According to DFT-r2SCAN, La4Cu2N in I4/mmm has a bulk resistivity times mean free path along the axis where the product is largest of 47.4 ×10⁻¹⁶ Ω m².
According to DFT-r2SCAN, CaAl$_{11}$ in I4$_1$/amd has a bulk resistivity times mean free path along the axis where the product is largest of 13.0 ×10⁻¹⁶ Ω m².
According to DFT-r2SCAN, CaCu$_4$In$_8$ in I4/mmm has a bulk resistivity times mean free path along the axis where the product is largest of 17.4 ×10⁻¹⁶ Ω m².
At the DFT-r2SCAN level, V$_8$Mn$_2$Fe in C2/m shows a bulk resistivity times mean free path along the axis where the product is largest of 12.7 ×10⁻¹⁶ Ω m² and a charge-current spin polarization P$_j$ of 36 %.
At the DFT-r2SCAN level, NbV$_3$Mo$_6$ in P-1 shows a bulk resistivity times mean free path along the axis where the product is largest of 12.6 ×10⁻¹⁶ Ω m².
According to DFT-r2SCAN, Ba$_6$Pt$_2$N in P2$_1$/c has a bulk resistivity times mean free path along the axis where the product is largest of 55.5 ×10⁻¹⁶ Ω m².
According to DFT-r2SCAN, MnRh$_4$Sn$_2$ in R-3m has a bulk resistivity times mean free path along the axis where the product is largest of 35.6 ×10⁻¹⁶ Ω m².
According to DFT-r2SCAN, BaMg$_2$Ga$_2$ in I4/mmm has a bulk resistivity times mean free path along the axis where the product is largest of 19.0 ×10⁻¹⁶ Ω m².
According to DFT-r2SCAN, Li17Ag3Sn6 in P31m has a bulk resistivity times mean free path along the axis where the product is largest of 44.3 ×10⁻¹⁶ Ω m².
According to DFT-r2SCAN, Pt$_3$Bi$_2$Te$_2$ in C2/m has a bulk resistivity times mean free path along the axis where the product is largest of 23.6 ×10⁻¹⁶ Ω m².
According to DFT-r2SCAN, BaMg$_6$Zn$_6$ in Immm has a bulk resistivity times mean free path along the axis where the product is largest of 23.4 ×10⁻¹⁶ Ω m².
According to DFT-r2SCAN, ScAsSe in I4/mmm has a bulk resistivity times mean free path along the axis where the product is largest of 609 ×10⁻¹⁶ Ω m².
At the DFT-r2SCAN level, Ca$_4$RhAu in P4/mmm shows a bulk resistivity times mean free path along the axis where the product is largest of 38.1 ×10⁻¹⁶ Ω m².
According to r²SCAN+rVV10, Li$_4$Eu$_3$Bi$_4$ in Immm has a bulk resistivity times mean free path along the axis where the product is largest of 129 ×10⁻¹⁶ Ω m² and a charge-current spin polarization P$_j$ of -3 %.
At the DFT-r2SCAN level, Ca$_2$Rh$_3$PtSi$_4$ in P-4m2 shows a bulk resistivity times mean free path along the axis where the product is largest of 24.2 ×10⁻¹⁶ Ω m².
At the r²SCAN+rVV10 level, BaPtAs in I4$_1$md shows a bulk resistivity times mean free path along the axis where the product is largest of 37.3 ×10⁻¹⁶ Ω m².